First-principles data

We ran r2SCAN+rVV10 with HSE06 band edges on an interstitial nickel atom (Ni_i) in AlSb (F-43m, no. 216) (remark: a lower state may be missing; spin-orbit coupling matters here, and is left out; less sure for a partly filled d or f shell; a charge may not be stable) and found that its E(0/2−) - E_VBM is 1.56 eV and its E_CBM - E(0/2−) is 0.19 eV.